Q: What does r2SCAN+rVV10 give for the band of the Si-O stretch of OH bonded to Si (mixed with the motion of the slab's own bonds; the lower in wavenumber of 2 such; one mode per cell) at the reacting site after the step O-H* + SiH3(NiPr2) → O-SiH3* + HNiPr2 on alpha-cristobalite SiO2 (101) surface carrying 4.9 × 10¹⁴ single silanols/cm² (simulation cell of 1.6 nm²) (remark: the product may have lower forms)?
A: The mean length of the bonds involved in the stretch is 1.629 angstrom, the bond-projected interatomic force constant in Cartesian coordinates is 26.5 eV/Å² and the share of the assigned vibration in the band is 74 %.